First-principles data

Ac2Fe2O3Se2 (I4/mmm) by DFT-r2SCAN -> volumetric mass density 7.76 g/cm^3, energy relative to competing phases 26 meV atom⁻¹, atomization energy per atom 5.59 eV/atom
orthorhombic Ti2NaN3 (Cmc21) by DFT-r2SCAN -> volumetric mass density 3.31 g/cm^3, atomization energy per atom 5.56 eV/atom
rhombohedral ZrBaF6 (R-3m) by DFT-r2SCAN -> volumetric mass density 4.58 g/cm^3, energy relative to competing phases 45 meV atom⁻¹, atomization energy per atom 5.75 eV/atom
double perovskite ReSr2LiO6 (I4/m) by DFT-PBE -> volumetric mass density 6.13 g/cm^3, atomization energy per atom 5.51 eV/atom
PCl3 (Pnma) by r²SCAN+D4 -> volumetric mass density 2.02 g/cm^3, energy relative to competing phases -98 meV atom⁻¹
tetragonal NiThP (I41md) by DFT-r2SCAN -> volumetric mass density 9.74 g/cm^3, energy relative to competing phases -45 meV atom⁻¹, atomization energy per atom 5.96 eV/atom, DOS at the Fermi level 0.60 per eV per atom
Sc3Ti2GeSi2 (Cmcm) by DFT-PBE -> volumetric mass density 4.16 g/cm^3, energy relative to competing phases 28 meV atom⁻¹, atomization energy per atom 5.24 eV/atom, DOS at the Fermi level 0.95 per eV per atom
tetragonal OsIrO4 (I41md) by DFT-r2SCAN -> volumetric mass density 11.61 g/cm^3, atomization energy per atom 5.46 eV/atom, DOS at the Fermi level 0.353 per eV per atom
cubic CrCuTe2 (Fd-3m) by DFT-r2SCAN -> volumetric mass density 7.04 g/cm^3, energy relative to competing phases 181 meV atom⁻¹, atomization energy per atom 3.15 eV/atom, DOS at the Fermi level 0.37 per eV per atom
monoclinic Ag4Li2O3 (C2/m) by DFT-r2SCAN -> volumetric mass density 6.82 g/cm^3, energy relative to competing phases 27 meV atom⁻¹, atomization energy per atom 3.36 eV/atom
hexagonal SnLiCl3 (P63) by r²SCAN+rVV10 -> volumetric mass density 3.16 g/cm^3, energy relative to competing phases 38 meV atom⁻¹, atomization energy per atom 3.35 eV/atom
C14 ZrAl2 (P63/mmc) by DFT-r2SCAN -> volumetric mass density 4.57 g/cm^3, energy relative to competing phases -55 meV atom⁻¹, atomization energy per atom 4.90 eV/atom, DOS at the Fermi level 0.30 per eV per atom; vs experiment: density = 4.561 g/cm³ (X-ray density)
hexagonal NiTlCl3 (P63/mmc) by r²SCAN+U -> volumetric mass density 5.08 g/cm^3, energy relative to competing phases -15 meV atom⁻¹
orthorhombic Ag3LiS2 (Ibam) by r²SCAN+rVV10 -> volumetric mass density 5.24 g/cm^3, energy relative to competing phases 17 meV atom⁻¹, atomization energy per atom 3.32 eV/atom
orthorhombic BeTi2ZrN (Cmcm) by DFT-r2SCAN -> volumetric mass density 5.10 g/cm^3, energy relative to competing phases 35 meV atom⁻¹, atomization energy per atom 5.63 eV/atom, DOS at the Fermi level 0.65 per eV per atom
MgFe2PdO6 (R3) by r²SCAN+U -> volumetric mass density 5.45 g/cm^3, energy relative to competing phases 30 meV atom⁻¹
tetragonal Ga4Pd2Mn (P42/mmc) by DFT-r2SCAN -> volumetric mass density 8.47 g/cm^3, energy relative to competing phases 82 meV atom⁻¹, atomization energy per atom 3.63 eV/atom, DOS at the Fermi level 0.31 per eV per atom
rhombohedral HgBaTl2F6 (R-3) by DFT-PBEsol -> volumetric mass density 6.97 g/cm^3
CrZn (P4/mmm) by DFT-PBE -> volumetric mass density 6.98 g/cm^3, energy relative to competing phases 115 meV atom⁻¹, atomization energy per atom 2.50 eV/atom, DOS at the Fermi level 0.37 per eV per atom
L12 Rh3Nb by DFT-r2SCAN -> volumetric mass density 11.54 g/cm^3, energy relative to competing phases 7 meV atom⁻¹, atomization energy per atom 6.26 eV/atom, DOS at the Fermi level 0.50 per eV per atom
orthorhombic Au3Mg (Pmmn) by DFT-r2SCAN -> volumetric mass density 14.75 g/cm^3, atomization energy per atom 3.40 eV/atom, DOS at the Fermi level 0.281 per eV per atom
YAg2BiSe4 (R-3m) by r²SCAN+rVV10 -> volumetric mass density 7.16 g/cm^3, energy relative to competing phases 18 meV atom⁻¹, atomization energy per atom 3.87 eV/atom
cubic HfURb2Se6 (Fm-3m) by r²SCAN+rVV10 -> volumetric mass density 5.85 g/cm^3, energy relative to competing phases 74 meV atom⁻¹, atomization energy per atom 4.43 eV/atom, DOS at the Fermi level 0.36 per eV per atom
CeNb3O9 (I4mm) by DFT-r2SCAN -> volumetric mass density 4.74 g/cm^3, atomization energy per atom 6.74 eV/atom
tetragonal NbCu3S4 (I-42m) by r²SCAN+rVV10 -> volumetric mass density 4.51 g/cm^3, energy relative to competing phases 58 meV atom⁻¹, atomization energy per atom 4.57 eV/atom
tetragonal FeMnKP2 (P42/mmc) by r²SCAN+rVV10 -> volumetric mass density 3.47 g/cm^3, energy relative to competing phases 28 meV atom⁻¹, atomization energy per atom 3.86 eV/atom, DOS at the Fermi level 0.27 per eV per atom
Cu2Sb-type ZnMnSb (P4/nmm) by r²SCAN+rVV10 -> volumetric mass density 7.36 g/cm^3, energy relative to competing phases 38 meV atom⁻¹, atomization energy per atom 2.77 eV/atom, DOS at the Fermi level 0.44 per eV per atom; vs experiment: density = 7.11 g/cm³ (ZrSiSe type, refined occupancies Mn 0.889, Zn 0.942, X-ray diffraction)
Ba2Mn2As2O (C2/m) by DFT-r2SCAN -> volumetric mass density 5.65 g/cm^3, energy relative to competing phases -21 meV atom⁻¹, atomization energy per atom 4.25 eV/atom
triclinic Co2Na3KO6 (P1) by DFT-r2SCAN -> volumetric mass density 2.95 g/cm^3, energy relative to competing phases 42 meV atom⁻¹, atomization energy per atom 3.99 eV/atom
tetragonal PtNa2H4 (I4/mmm) by DFT-r2SCAN -> volumetric mass density 4.53 g/cm^3, energy relative to competing phases -33 meV atom⁻¹, atomization energy per atom 2.90 eV/atom
CuMnCl4 (I-4) by DFT-r2SCAN -> volumetric mass density 2.64 g/cm^3, energy relative to competing phases 64 meV atom⁻¹, atomization energy per atom 3.17 eV/atom
tetragonal Fe2CuO2F4 (P42/mnm) by DFT-r2SCAN -> volumetric mass density 4.80 g/cm^3, energy relative to competing phases 46 meV atom⁻¹, atomization energy per atom 4.48 eV/atom